Si2H6* dissociation to SiH3SiH2* + H* on F/Mo(110) with 7.1 F atoms/nm² (1.12 nm² cell) was studied in RPBE//rev-vdW-DF2 (remark: the layer rearranges into a higher form than its reference, and a lower one may exist; an adsorbate has partly split; an adsorbed state may be short-lived; it may split as it lands), where its activation energy (Ea) relative to the adsorbed reactant state equals 0.19 eV.
A Zn atom (bonded to 4 O; 3.53 Å from the defect) at an O vacancy (charge 0; the missing O was bonded to 1 In and 3 Zn; nearest metals Zn at 1.8 Å, Zn at 1.9 Å, In at 2.2 Å, Zn at 2.8 Å and Zn at 3.4 Å) in amorphous InZnO_x (In/Zn = 1/3) was studied in r²SCAN (remark: not checked against measurements; a learned potential made the glass; with the core hole its sign may differ), where its Zn 1s XPS binding energy shift (initial-state approximation) referenced to the mean of all Zn sites in the defect-free film equals -0.22 eV and its Zn 1s BE shift (initial state only, same atom, defective minus pristine) equals 0.09 eV.
Within r²SCAN ΔSCF on r²SCAN+rVV10 geometries, a Ta atom (in C6H19N3OTa; bonded to 3 N and O, and to 2 O of the surface) of the adsorbed product of the step O-Ta(NMe2)4* + H2O → O-Ta(NMe2)3(OH)* + HNMe2 (earlier: Ta(NMe2)5 binds at O-H and loses NMe2 as HNMe2) on amorphous Ta2O5 bearing 4.7 OH groups per square nanometer (coverage 0.79 per nm²) (remark: its lab check passed, but had no case like this; one small patch, and a learned potential made the glass; the surface is metastable, as it has a lower form; the product may have lower forms; less sure for a transition metal in a compound) is found to have a tantalum 4f7/2 core-electron binding energy shift (ΔCEBE) from the same level in the substrate of -1.26 eV, a Ta 4f7/2 XPS shift due to initial-state effects, measured from the substrate's own peak of -1.16 eV and a final-state relaxation term in BE(Ta 4f7/2) − BE(substrate Ta 4f7/2) of -0.10 eV.
Within r²SCAN+rVV10, the reaction Si-CH3 + CH3OH → Si-OCH3 + CH4 of one molecule with one Si-CH3 bond in organosilicate glass (SiCOH) in porous form (methyl:Si = 2:3, cell formula Si27C18O45H54) (at one 1.84 Å bond picked for a low transition state, with the attacked Si bonded to 3 O and 1 C, and the leaving C to 3 H and 1 Si at angles of 110°, 111° and 111° to the bond) (remark: this method missed its lab check on reaction energies; the glass is a bond-switching model) is found to have a change in Gibbs free energy for reaction plus byproduct release to the gas at 1 bar per gaseous species and 25 °C of -1.20 eV, a change in Gibbs free energy for reaction plus byproduct release to the gas at 1 bar per gaseous species and 400 °C of -1.12 eV and a change in Gibbs free energy for reaction plus byproduct release to the gas at 1 bar per gaseous species and 900 °C of -1.00 eV.